Computed values

1. hexagonal Ti4ZnPN2 in P-6m2: r²SCAN resistivity times mean free path along worst axis 32.0 ×10⁻¹⁶ Ω m²
2. monoclinic CsAgSiO3 in C2/m: r²SCAN electron mass (at 11° from the normal to the ab plane) 0.52 m_e, electron mass (along b) 0.85 m_e, electron mass (at 11° from a) 1.1 m_e
3. monoclinic Ca2Au2ZnIn3 in Cm: r²SCAN plasma frequency 4.60 eV, rms Fermi velocity 7.23 ×10⁵ m/s, resistivity times mean free path 18.2 ×10⁻¹⁶ Ω m², lowest plasma frequency 4.22 eV, highest plasma frequency 4.98 eV, resistivity times mean free path along best axis 15.7 ×10⁻¹⁶ Ω m²
4. tetragonal SrLaZn2 in P4/mmm: r²SCAN reflectance (450 nm) 54 %, reflectance (550 nm) 65 %, reflectance (633 nm) 60 %, reflectance (650 nm) 61 %
5. ScZr2Zn9 in R-3m: r²SCAN bulk modulus 106 GPa
6. monoclinic CaAtCl in C2/m: HSE06 theoretical least direct gap 4.47 eV, theoretical band gap with spin-orbit coupling 3.71 eV, theoretical least direct gap with spin-orbit coupling 3.71 eV
7. rhombohedral CaCuF6 in R-3m: r²SCAN site moments (Cu) 0.67 μB, site moments (F) 0.05 μB
8. tetragonal La2FePd3As4 in P-4m2: r²SCAN electrons per atom (filled shells, La 5d) 2.1, band centre from the Fermi level (filled shells, La 5d) -2.95 eV, electrons per atom (filled shells, La 4f) 0.2, band centre from the Fermi level (filled shells, La 4f) -2.04 eV, electrons per atom (filled shells, Fe 3d) 6.7, band centre from the Fermi level (filled shells, Fe 3d) -2.83 eV